## second intermediate in the aqueous cleavage of the Si-Si bond of SiH3-SiH3 (a cluster model of silicon) by F⁻, 2 further explicit waters, etchant at 1 mol/L, associative path; at this point: with the bond broken and a new group on the center
B3LYP-D4/C-PCM results
Si(central)–Si(leaving) bond length: 3.866 angstrom
Si–F bond distance (new bond): 1.637 angstrom
∠(new bond, bond to LG): 79 °

## first transition state in the aqueous cleavage of the Si-Si bond of SiH(SiH3)(OH)-SiH3 (a cluster model of silicon) by HF2⁻ with NH4⁺, 3 further explicit waters, etchant at 1 mol/L, its parts already together, associative path; at this point: Si-F forms and 2 H transfers
B3LYP-D4/C-PCM results
Si(central)–Si(leaving) bond length: 2.345 angstrom
imag. freq. (abs. value): 121 cm⁻¹
length of the partially formed Si-F bond: 2.248 angstrom
entering group–reaction centre–leaving group angle: 79 °

## second intermediate in the aqueous cleavage of the Si-Si bond of SiH2(SiH3)-SiH3 (a cluster model of silicon) by OH⁻, 6 further explicit waters, etchant at 1 mol/L, associative path; at this point: with the bond broken and a new group on the center
B3LYP-D4/C-PCM results
Si(central)–Si(leaving) bond length: 4.194 angstrom
Si–O bond distance (new bond): 1.664 angstrom
∠(new bond, bond to LG): 43 °

## the first transition state in the aqueous cleavage of the Si-Si bond of SiH2(SiH3)-SiH3 (a cluster model of silicon) by HF2⁻, 2 further explicit waters, etchant at 1 mol/L, associative path; at this point: Si-F forms
B3LYP-D4/C-PCM results
Si(central)–Si(leaving) bond length: 2.340 angstrom
imag. freq. (abs. value): 94 cm⁻¹
length of the partially formed Si-F bond: 2.261 angstrom
entering group–reaction centre–leaving group angle: 85 °

## second intermediate in the aqueous cleavage of the Si-Si bond of SiH3-SiH3 (a cluster model of silicon) by HF2⁻, 4 further explicit waters, etchant at 1 mol/L, associative path; at this point: with the bond broken and a new group on the center
B3LYP-D4/C-PCM results
Si(central)–Si(leaving) bond length: 3.511 angstrom
Si–F bond distance (new bond): 1.660 angstrom
∠(new bond, bond to LG): 162 °

## transition state no. 3 in the aqueous HF2⁻ reaction that cleaves the homonuclear Si-Si bond of Si(OH)3-Si(SiH3)3, a silicon cluster model, 3 further explicit waters, etchant at 1 mol/L, associative path; at this point: 3 H transfers
B3LYP-D4/C-PCM results
Si(central)–Si(leaving) bond length: 4.024 angstrom
imag. freq. (abs. value): 1538 cm⁻¹

## aqueous Si(OH)3-Si(SiH3)(GeH3)2, before any attack on the bond shown by the dash
B3LYP-D4/C-PCM results
Si(central)–Si(leaving) bond length: 2.329 angstrom

## aqueous Si(OH)3-Si(SiH3)2GeH3, before any attack on the bond shown by the dash
B3LYP-D4/C-PCM results
Si(central)–Si(leaving) bond length: 2.332 angstrom

## intermediate in the aqueous oxidation of the Si-Si bond of SiH-Si under the dimer of a nine-atom cage cut from Si(100) and capped with H (a cluster model of silicon) by peracetic acid, 3 further explicit waters, etchant at 1 mol/L, multistep oxidation; at this point: with the bond whole
B3LYP-D4/C-PCM results
Si(central)–Si(leaving) bond length: 2.371 angstrom

## intermediate 1 in the cleavage of the Si-Si bond of SiF3-SiH3, a cluster model of silicon, by NH2O⁻ in water, 3 further explicit waters, etchant at 1 mol/L, associative path; at this point: adduct
B3LYP-D4/C-PCM results
Si(central)–Si(leaving) bond length: 2.354 angstrom
Si–N bond distance (new bond): 1.969 angstrom
∠(new bond, bond to LG): 91 °

## Si(OH)3-Si(SiH3)3 (Si cluster model), second transition state of Si-Si bond cleavage by OH⁻ in aqueous solution, 3 further explicit waters, etchant at 1 mol/L, associative path; at this point: Si-Si breaks
B3LYP-D4/C-PCM results
Si(central)–Si(leaving) bond length: 2.759 angstrom
imag. freq. (abs. value): 129 cm⁻¹

## second intermediate in the aqueous cleavage of the Si-Si bond of SiH3-SiH3 (a cluster model of silicon) by OH⁻, 6 further explicit waters, etchant at 1 mol/L, associative path; at this point: with the bond broken and a new group on the center
B3LYP-D4/C-PCM results
Si(central)–Si(leaving) bond length: 4.271 angstrom
Si–O bond distance (new bond): 1.659 angstrom
∠(new bond, bond to LG): 41 °

## first transition state in the aqueous oxidation of the Si-Si bond of SiH(OH)2-SiH3 (a cluster model of silicon) by H2O2 with HF, 3 further explicit waters, etchant at 1 mol/L, its parts already together, multistep oxidation; at this point: Si-O forms and H transfer
B3LYP-D4/C-PCM results
Si(central)–Si(leaving) bond length: 2.356 angstrom
imag. freq. (abs. value): 533 cm⁻¹
length of the partially formed Si-O bond: 1.981 angstrom
entering group–reaction centre–leaving group angle: 87 °

## intermediate in the aqueous oxidation of the Si-Si bond of Si(OH)-Si at a corner of a ten-atom cage cut from silicon and capped with H, as on a (111) face (a cluster model of silicon) by H2SO5, 3 further explicit waters, etchant at 1 mol/L, its parts already together, multistep oxidation; at this point: adduct
B3LYP-D4/C-PCM results
Si(central)–Si(leaving) bond length: 2.373 angstrom

## the second transition state in the aqueous oxidation of the Si-Si bond of SiHF-Si on an edge of a ten-atom cage cut from silicon and capped with H, as on a (100) face (a cluster model of silicon) by peracetic acid with HF, 3 further explicit waters, etchant at 1 mol/L, its parts already together, multistep oxidation; at this point: Si-O forms, Si-Si breaks, O-O breaks and H transfer
B3LYP-D4/C-PCM results
Si(central)–Si(leaving) bond length: 2.453 angstrom
imag. freq. (abs. value): 466 cm⁻¹